| compound | space group | case | method | minimum site-exchange energy of two unlike atoms [eV] |
|---|---|---|---|---|
| Al3BC | P63cm | - | r²SCAN | 5.37 |
| Sc8PtAu2 | C2/m, no. 12 | - | r²SCAN | 0.18 |
| Fe3InGe2 | P6/mmm, no. 191 | - | r²SCAN | 0.48 |
| ThSi2-type yttrium disilicide | - | - | r²SCAN | 4.32 |
| Al2GeTe | I-42d, no. 122 | - | r²SCAN | 0.75 |
| C40 tantalum digermanide | - | - | r²SCAN | 3.87 |
| Na3VO4 (sodium orthovanadate) | Pmn2_1, no. 31 | - | r²SCAN | 6.07 |
| CdAs2 (cadmium diarsenide) | Pna2_1, no. 33 | elements: metals | r²SCAN+rVV10 | 1.86 |
| NdAlGe | I41md | - | r²SCAN | 0.77 |
| Hf2CuSi2 | C2/m | - | r²SCAN | 0.94 |
| ZnBe3Te4 | I-42m, no. 121 | elements: metals | r²SCAN | 0.01 |
| ZrVAl | Amm2, no. 38 | - | r²SCAN | -0.12 |